First-principles data

Task: estimate the HSE06 result for the (0001) surface plane of Al<sub>2</sub>ZnNi<sub>2</sub> (P-3m1, trigonal) (4.9 Å thin film) (remark: doubtful).
Answer: WF 4.48 eV

Task: estimate the r2SCAN result for the (100) surface plane of Mo<sub>8</sub>V<sub>3</sub> (C2/m, monoclinic) (14.1 Å thin film).
Answer: surface energy γ 3.30 J m-2

Q: What does SG4 give for Zn<sub>Ga</sub> in Ga<sub>2</sub>Sr<sub>3</sub>As<sub>4</sub> (C2/m, monoclinic) (substituted fraction x = 1/6)?
A: The average DOS within approximately ±0.4 eV of the Fermi level is 0.198 states/eV per atom.

Q: What does PBEsol give for a neutral Ru-on-Al antisite in MgNbRuAl (F-43m) (32-atom cell, from the pure elements)?
A: The E<sub>f</sub> is 3.51 eV.

Task: estimate the HISS result for a 2D form of ReTe<sub>2</sub>.
Answer: calculated max. energy gap near E<sub>F</sub> 1.668 eV and calculated HOMO-LUMO energy gap ΔE<sub>HL</sub> 1.668 eV

Q: What does MVS give for the (100) surface plane of Pb<sub>7</sub>Se<sub>6</sub>Te (C2/m, monoclinic) (13.6 Å thin film)?
A: The VBM depth below vacuum is 4.63 eV.

Task: estimate the LDA result for Ti<sub>Ru</sub> in B2 AlRu (substituted fraction x = 1/16).
Answer: average DOS within approximately ±0.4 eV of the Fermi level 0.671 states/eV per atom

Q: What does PBEsol give for neutral Vac<sub>C</sub> in FeYC (P4<sub>2</sub>/mmc, tetragonal) (supercell of 24 atoms)?
A: The average DOS within approximately ±0.4 eV of the Fermi level is 0.859 states/eV per atom, the degree of spin polarisation around E<sub>F</sub> is -26.66 %, the total magnetic moment per cell is 7.525 μ_B and the largest atomic spin magnetic moment is 1.171 μ_B.

Q: What does LDA give for SnSe<sub>2</sub> (R-3m, rhombohedral)?
A: The calculated E<sub>g</sub> (direct) is 0.603 eV.
In the lab, SnSe2 (CdI2 type, P-3m1) shows a smallest direct gap of 1.97 eV (single crystal, 77 K, allowed direct transitions, optical absorption edge).

Task: estimate the rev-vdW-DF2 result for Zn substituting for Co in Ir2CoNi (I4/mmm) (20% Zn) (remark: doubtful).
Answer: total magnetic moment per cell 1.018 μ_B

Task: estimate the MACE-MPA-0 (machine-learned potential) result for Mg2SeTe (R-3m).
Answer: V/N 23.6 A^3/atom

Q: What does HSEsol give for the (11-20) surface plane of AlAgAu<sub>4</sub>Mg<sub>2</sub> (R-3m, rhombohedral) (4.5 Å thin film)?
A: The average DOS within approximately ±0.2 eV of the Fermi level is 0.331 states/eV per atom.